Simulation summary

At the detailed balance with unit sticking on rev-vdW-DF2 level, MoO₂Cl(ads) on Mo(111) (remark: this method missed its lab check on binding energies) shows a log10 of the thermal desorption rate constant k_des in s⁻¹ at 200 °C of -54.0, a log10 of the thermal desorption rate constant k_des in s⁻¹ at 300 °C of -41.2 and a log10 of the thermal desorption rate constant k_des in s⁻¹ at 400 °C of -32.3.
At the detailed balance with unit sticking on optB88-vdW//rev-vdW-DF2 level, ZnI₂(ads) on Cu(111) (remark: the same calculation in rev-vdW-DF2 missed its lab check on binding energies; an adsorbate has partly split; close to its periodic image, so may depend on the cell's size; some starts fell apart, so it may be short-lived) shows a log10 of the thermal desorption rate constant k_des in s⁻¹ at 200 °C of -4.1, a log10 of the thermal desorption rate constant k_des in s⁻¹ at 300 °C of -0.7 and a log10 of the thermal desorption rate constant k_des in s⁻¹ at 400 °C of 1.6.